| crystal | space group | case | theory | remark | result |
|---|---|---|---|---|---|
| InGaAs2 | - | lattice As atom given an initial recoil energy, CuAu-ordered zinc blende structure, bonded to 2 Ga and 2 In, 144-atom cell at 0 K, kicked along [-1 0.89 0.53], 12° from pointing at a bonded neighbour, on a line that passes 0.5 Å from the Ga atom 2.4 Å ahead, one trajectory after a recoil of 10.9 eV | r²SCAN | not checked against measurements | total formation energy of the relaxed residual defects 4.66 eV |
| GaSb (gallium antimonide) | F-43m, cubic | lattice Sb atom given an initial recoil energy, bonded to 4 Ga, 144-atom cell at 0 K, kicked along [0.17 -1 0.01], 48° from pointing at a bonded neighbour, on a line that passes 1.8 Å from the Ga atom 4.8 Å ahead, one trajectory after a recoil of 15.7 eV | PBEsol on r2SCAN geometries | not checked against measurements | total formation energy of the relaxed residual defects 1.23 eV |
| AlF3 (aluminum fluoride) | - | lattice Al atom given an initial recoil energy, α-AlF3 structure, bonded to 6 F, 176-atom cell at 0 K, kicked along [1 -0.81 -0.19 0.09], 38° from pointing at a bonded neighbour, on a line that passes 1.0 Å from the F atom 3.4 Å ahead | r2SCAN molecular dynamics | not checked against measurements | stored defect energy after relaxation (42.8 eV PKA) 5.42 eV |
| GaN (gallium nitride) | P63mc, hexagonal | lattice Ga atom given an initial recoil energy, wurtzite structure, bonded to 4 N, 192-atom cell at 0 K, kicked along [0.91 -0.22 -0.69 -1], 48° from pointing at a bonded neighbour, on a line that passes 0.9 Å from the N atom 4.5 Å ahead, one trajectory after a recoil of 29.7 eV | r²SCAN | not checked against measurements | total formation energy of the relaxed residual defects 11.36 eV |